rev-vdW-DF2 predicts that H₂O₂ on Ir(111) with 7.8 preadsorbed CO per nm² (1.03 nm² cell) has an internal O-H bond length of the adsorbate of 0.98 angstrom and an O–O bond distance in the adsorbate of 1.47 angstrom.